DFT results

Compound & Symmetry & Case & Theory & Remark & Result \\
\hline
SrSeO3 & P21/m & (010) surface, ending in O over SrSeO & r2SCAN meta-GGA & - & energy of occupied surface states above the valence band maximum 0.16 eV; average surface stress (f$_{xx}$ + f$_{yy}$)/2 (positive in tension) -0.6 N/m \\
IrLa$_2$Rh$_3$ & #166 & (01$\bar{1}$2) facet, terminated by La over 2 Rh & r2SCAN meta-GGA & - & work function 2.51 eV \\
Ba3Zn2As4 & C2/m & (010) surface, ending in Ba3Zn2As4 over Ba3Zn2As4 & r2SCAN+rVV10 & - & work function 3.11 eV \\
Au$_2$InY$_3$ & #123 & (100) facet, terminated by half a plane of Au$_2$In over 3 Y & r2SCAN meta-GGA & - & work function 3.88 eV \\
Mg$_2$S$_3$Sr & #164 & La$_{Sr}$ defect, in the growth regime where the defect forms most readily & r2SCAN with HSE06 band edges & further charges may be stable & E$_{form}$ at the VBM (q = +1) -2.34 eV; E$_{form}$ at the VBM (q = -1) 4.16 eV; E$_{form}$ at the VBM (q = -2) 7.88 eV \\
CsP$_7$ & #57 & (110) facet, terminated by P over 3 P (out of 7 P), half a plane of P, 2 P, 2 P, half a plane of P, 4 P (out of 7 P) and 2 Cs, from the bulk band edges & r2SCAN+rVV10 & - & E$_{vac}$ − E$_{CBM}$ 4.37 eV \\
orthorhombic BiO$_4$V & - & Ni$_{V}$ defect & r2SCAN with HSE06 band edges & further charges may be stable & zero-phonon line (ZPL) for hole capture at q = -3 1.98 eV; reorganization energy for hole capture by the q = -3 defect 0.78 eV; mean phonon energy E$_{ph}$ for capture of a hole by the -3 charge state 55 meV; lower-bound estimate of the Huang–Rhys parameter S for hole trapping in charge state -3 14.3; classical hole capture barrier (q = -3) 0.46 eV; E$_{em}$ (radiative h⁺ capture, initial charge -3) 1.20 eV \\
BaGa$_2$O$_8$Si$_2$ & #15 & Al$_{Si}$ defect, 8f lattice site located at 0.14, 0.07, 0.9 & r2SCAN with HSE06 band edges & further charges may be stable & (2+/0) level relative to the valence band maximum 0.78 eV; (2+/0) level's depth below the conduction band minimum 5.22 eV; (0/−) level relative to the valence band maximum 1.30 eV; (0/−) level's depth below the conduction band minimum 4.70 eV \\
alpha-MoSi2 & I4/mmm & (110) surface, ending in MoSi2 over MoSi2 & r2SCAN meta-GGA & - & average surface stress (f$_{xx}$ + f$_{yy}$)/2 (positive in tension) 2.3 N/m \\
AsCaSbSrZn & #36 & (010) facet, terminated by Sr over As & r2SCAN+rVV10 & - & theoretical E$_g$(surface) 0.21 eV \\
GaAlO3 & R32 & N on O's site, site 9e at 0.71 0 0.5 & r2SCAN with HSE06 band edges & further charges may be stable & emission FWHM at 300 K for electron capture in charge state 0 0.76 eV \\
CaNb$_2$O$_6$ & #12 & (010) facet, terminated by CaNb$_2$O$_6$ over CaNb$_2$O$_6$, from the bulk band edges & HSE06 hybrid DFT & - & E$_{vac}$ − E$_{CBM}$ 2.61 eV \\
cubic Laves phase Pd$_2$Sr & #227 & (110) facet, terminated by SrPd over Pd & r2SCAN meta-GGA & - & work function 2.75 eV \\
MgO$_5$Zr$_2$ & #63 & (110) facet, terminated by 2 O over O & r2SCAN meta-GGA & - & vertical relaxation of surface oxygen (negative towards the centre of the slab) -0.09 Å \\
B$_4$H$_{16}$NaY & #20 & (110) facet, terminated by Na over 3 H, from the bulk band edges & HSE06 hybrid DFT & - & E$_{vac}$ − E$_{CBM}$ 1.45 eV \\
CsHMnO$_{10}$P$_3$ & #5 & (100) facet, terminated by half a plane of O over P, O, half a plane of O and O, from the bulk band edges & HSE06 hybrid DFT & - & E$_{vac}$ − E$_{CBM}$ 6.64 eV \\
Cd$_2$STe & #122 & (110) facet, terminated by Cd over TeS, from the bulk band edges & r2SCAN+rVV10 & - & ionization potential (IP) 5.78 eV \\
α-quartz GeO$_2$ & - & Mg$_{Ge}$ defect & HSE06 hybrid DFT & the host may rearrange around Mg_Ge(+1); the host may rearrange around Mg_Ge(+2) & (2+/+) level relative to the valence band maximum 0.68 eV; (2+/+) level's depth below the conduction band minimum 4.78 eV \\
O$_4$PTb & #141 & O$_{i}$ defect & r2SCAN with HSE06 band edges & - & 0–0 transition energy for electron capture starting from charge state -1 4.00 eV; relaxation energy for electron capture in charge state -1 2.14 eV; average phonon energy ⟨ħω⟩ for electron trapping at a defect of charge -1 78 meV; HR factor S, lower limit (e⁻ capture, charge state -1) 27.5; configuration-coordinate crossing-point barrier for electron capture by the -1 charge state 0.40 eV; peak emission energy E$_{em}$ for electron capture at charge -1 (if radiative) 1.86 eV \\
Al$_5$Mo & #150 & (10$\bar{1}$0) facet, terminated by Mo$_3$Al$_{17}$ over Mo$_4$Al$_{16}$ & r2SCAN meta-GGA & - & vertical relaxation of surface molybdenum (negative towards the centre of the slab) -0.21 Å \\
ZrIr$_x$Mn$_{1-x}$Ge (x = 0.75) & #62 & random-alloy phase & r2SCAN meta-GGA & - & ΔH$_{mix}$ 5.5 meV per atom; Ω (regular solution model) 0.088 eV per shared site; theoretical density 10.6 g/cm^3; deviation from Vegard's law, (V − V$_{Vegard}$)/V$_{Vegard}$ -0.3 % \\
Mg$_2$Pd$_3$Sn & #164 & (0001) facet, terminated by half a plane of Pd over Mg, Pd and Mg and, on the other side, terminated by half a plane of Pd over Sn & r2SCAN meta-GGA & - & average surface formation energy 1.25 J m-2; mean surface stress (f$_{xx}$ + f$_{yy}$)/2 (tension positive) 1.5 N/m \\
CdZn3Se4 & P-43m & neutral Se vacancy, Se-rich & r2SCAN meta-GGA & - & unrelaxed defect formation energy 4.34 eV; change in net magnetic moment 0.0 μ_B \\
Ba$_2$P$_3$Pd & #14 & - & r2SCAN+rVV10 & - & V/N 24.8 A^3/atom \\